With r2SCAN, we obtain for Ir-doped Σ13 (510)[001] symmetric tilt grain boundary in bcc Mo (replacing Mo at the most compressed boundary site, coverage of one solute atom per 0.76 nm²) (remark: this method missed its lab check) an E$_{seg}$ vs. substitutional solute in bulk Mo (E$_{seg}$ < 0: segregation favored) of -0.54 eV.